Computed values

Within r2SCAN-D4//ωB97X-D3(BJ), the gas-phase dissociation CF2=CFCH=CH2 → CH2CHCCF2 + F (parent molecule: 1,1,2-trifluoro-1,3-butadiene) (remark: not checked against measurements) is found to have a bond dissociation energy at 0 K of 4.66 eV.
Within B2GP-PLYP-D3(BJ)//ωB97X-D3(BJ), the gas-phase dissociation Rh(C5Me5)(CO) → Rh(CO) + C5Me5 (remark: not checked against measurements; a ground state's spin is unsure) is found to have a bond dissociation energy at 0 K of 3.31 eV.
Within PBE0-D3(BJ)//ωB97X-D3(BJ), the gas-phase dissociation SnCl2(OtBu) → SnCl(OtBu) + Cl (remark: not checked against measurements) is found to have a bond dissociation energy at 0 K of 1.93 eV.
the gas-phase dissociation BMe2(NMe2) → BMe(NMe2) + CH3 was studied in r2SCAN-D4//ωB97X-D3(BJ) (remark: not checked against measurements), where its bond dissociation energy at 0 K equals 3.97 eV.
Within B2GP-PLYP-D3(BJ)//ωB97X-D3(BJ), the gas-phase dissociation InCl(OEt) → InCl + OEt (remark: not checked against measurements; a structure keeps a stray imaginary mode) is found to have a bond dissociation energy at 0 K of 1.03 eV.
bond scission in a free SeH(SH) molecule to form SeH and SH was studied in r2SCAN-D4//ωB97X-D3(BJ) (remark: not checked against measurements), where its bond dissociation energy at 0 K equals 2.34 eV.
Within B2GP-PLYP-D3(BJ)//ωB97X-D3(BJ), the unimolecular decomposition of OsOF(g) to OsO(g) and F(g) (remark: not checked against measurements; a ground state's spin is unsure; lacks the spin-orbit correction) is found to have a bond dissociation energy at 0 K of 5.65 eV.
bond scission in a free Ni(OAc)₂ molecule to form Ni(OAc) and OAc was studied in PBE0-D3(BJ)//ωB97X-D3(BJ) (remark: not checked against measurements; a ground state's spin is unsure), where its bond dissociation energy at 0 K equals 4.08 eV.
the gas-phase dissociation SnMe3(SiH3) → SnMe3 + SiH3 was studied in PBE0-D3(BJ)//ωB97X-D3(BJ) (remark: not checked against measurements), where its bond dissociation energy at 0 K equals 2.81 eV.
the gas-phase dissociation ZnMe2(NHMe2) → ZnMe(NHMe2) + CH3 was studied in B2GP-PLYP-D3(BJ)//ωB97X-D3(BJ) (remark: not checked against measurements), where its bond dissociation energy at 0 K equals 3.10 eV.
Within PBE0-D3(BJ)//ωB97X-D3(BJ), the gas-phase dissociation Si(O)Me2 → Si(O)Me + CH3 (remark: not checked against measurements) is found to have a bond dissociation energy at 0 K of 3.53 eV.
Within PBE0-D3(BJ)//ωB97X-D3(BJ), the gas-phase dissociation BMe2(SMe) → BMe2 + SMe (remark: not checked against measurements) is found to have a bond dissociation energy at 0 K of 4.46 eV.
the gas-phase dissociation Hf(NH2)2 → Hf(NH2) + NH2 was studied in ωB97M-V//ωB97X-D3(BJ) (remark: not checked against measurements; the spin-orbit correction may lower a closed shell slightly too much), where its bond dissociation energy at 0 K equals 4.42 eV.
Within CCSD(T)//ωB97X-D3(BJ), bond scission in a free C₂F₃Br molecule to form CFBr and CF₂ (parent molecule: bromotrifluoroethylene) (remark: not checked against measurements) is found to have a bond dissociation energy at 0 K of 3.50 eV.
Within CCSD(T)//ωB97X-D3(BJ), the unimolecular decomposition of GeHCl₂(g) to GeHCl(g) and Cl(g) (remark: not checked against measurements) is found to have a bond dissociation energy at 0 K of 2.52 eV.
Within PBE0-D3(BJ)//ωB97X-D3(BJ), the gas-phase dissociation Mg(NH2)(NEt2) → Mg(NH2) + NEt2 (remark: not checked against measurements) is found to have a bond dissociation energy at 0 K of 2.84 eV.
Within PBE0-D3(BJ)//ωB97X-D3(BJ), the gas-phase dissociation AlH(iPr) → AlH + iPr (remark: not checked against measurements) is found to have a bond dissociation energy at 0 K of 1.58 eV.
Within CCSD(T)//ωB97X-D3(BJ), the unimolecular decomposition of AlCl₃(AsH₃)(g) to AlCl₂(AsH₃)(g) and Cl(g) (remark: not checked against measurements) is found to have a bond dissociation energy at 0 K of 5.18 eV.
Within ωB97M-V//ωB97X-D3(BJ), the gas-phase dissociation Se(OH)(OMe) → Se(OH) + OCH3 (remark: not checked against measurements) is found to have a bond dissociation energy at 0 K of 2.36 eV.
bond scission in a free GeH(GeH₃) molecule to form GeH and GeH₃ was studied in B2GP-PLYP-D3(BJ)//ωB97X-D3(BJ) (remark: not checked against measurements), where its bond dissociation energy at 0 K equals 2.37 eV.
Within B2GP-PLYP-D3(BJ)//ωB97X-D3(BJ), the gas-phase dissociation ZrCl2(NEtMe) → ZrCl2 + NEtMe (remark: not checked against measurements) is found to have a bond dissociation energy at 0 K of 4.22 eV.
Within ωB97M-V//ωB97X-D3(BJ), the gas-phase dissociation SnCl2(OEt) → SnCl(OEt) + Cl (remark: not checked against measurements) is found to have a bond dissociation energy at 0 K of 1.81 eV.
Within B2GP-PLYP-D3(BJ)//ωB97X-D3(BJ), the gas-phase dissociation PEt3 → PEt2 + C2H5 (remark: not checked against measurements) is found to have a bond dissociation energy at 0 K of 2.92 eV.
the gas-phase dissociation AlEt → Al + C2H5 was studied in CCSD(T)//ωB97X-D3(BJ) (remark: not checked against measurements), where its bond dissociation energy at 0 K equals 2.77 eV.
Within r2SCAN-D4//ωB97X-D3(BJ), the gas-phase dissociation Sn(iPr)(NMe2)2 → Sn(NMe2)2 + iPr (remark: not checked against measurements) is found to have a bond dissociation energy at 0 K of 0.57 eV.
Within ωB97M-V//ωB97X-D3(BJ), the gas-phase dissociation GeI2 → GeI + I (remark: not checked against measurements) is found to have a bond dissociation energy at 0 K of 2.56 eV.
Within r2SCAN-D4//ωB97X-D3(BJ), bond scission in a free Si(NCO) molecule yielding Si and NCO (remark: not checked against measurements) is found to have a bond dissociation energy at 0 K of 4.65 eV.
the gas-phase dissociation TaCl2(OEt) → TaCl2 + OEt was studied in B2GP-PLYP-D3(BJ)//ωB97X-D3(BJ) (remark: not checked against measurements; a ground state's spin is unsure; a structure keeps a stray imaginary mode), where its bond dissociation energy at 0 K equals 5.21 eV.
Within ωB97M-V//ωB97X-D3(BJ), bond scission in a free SnCl₄(OH₂) molecule to form SnCl₄ and H₂O (remark: not checked against measurements) is found to have a bond dissociation energy at 0 K of 0.28 eV.
Within PBE0-D3(BJ)//ωB97X-D3(BJ), the unimolecular decomposition of AgF₂(g) to AgF(g) and F(g) (remark: not checked against measurements) is found to have a bond dissociation energy at 0 K of 2.05 eV.
the gas-phase dissociation TiCl2(NMe2) → TiCl(NMe2) + Cl was studied in B2GP-PLYP-D3(BJ)//ωB97X-D3(BJ) (remark: not checked against measurements), where its bond dissociation energy at 0 K equals 4.96 eV.
Within B2GP-PLYP-D3(BJ)//ωB97X-D3(BJ), the gas-phase dissociation CF3CF2CH3 → CH3CF2 + CF3 (parent molecule: 1,1,1,2,2-pentafluoropropane) (remark: not checked against measurements) is found to have a bond dissociation energy at 0 K of 3.96 eV.